Computed values

Formula; Symmetry; Functional; Remark; Total magnetic moment per atom [μ_B/atom]
La3Mn4O12; I4/mmm; r²SCAN; -; 0.00
SrCu2Al; R-3m; GGA-PBE; -; 0.00
CrOs2Be; Fm-3m; r²SCAN; the magnetic order is undecided; 0.09
RbBaTaO4; P2_1/m; HSE; -; 0.00
Mg(OH)2; Pmn2_1; r²SCAN; -; 0.00
PbSiO3; Pm-3m; r²SCAN; -; 0.00
Li2OsZn3; P-3m1; r²SCAN; -; 0.00
BaYCuTeSe2; Cmcm; HSE; -; 0.00
Ra2AgO4; I4/mmm; GGA-PBEsol; -; 0.00
HfZnP2; P3m1; HSE; -; 0.00
Ca2MnOsO6; P2_1/c; r²SCAN; -; 0.00
K3Na3Au2S4; R32; HSE; -; 0.00